{"formula": "Ir(111)-(2×2)-O (θ = 1/4, fcc sites)", "case": "N atom (bonded to 2 C and Si; one of 2 alike) of intact adsorbed SiH2(NMe2)2, 0.98 nm⁻² coverage", "xc": "r²SCAN+rVV10", "remark": "at best metastable, as a reacted form is lower", "length of the shortest nitrogen–carbon bond [Å]": 1.45, "largest bond length d(N–C) [Å]": 1.46, "interatomic distance between bonded N and Si atoms [Å]": 1.69, "height relative to the topmost heavy atom of the surface before adsorption [Å]": 2.8}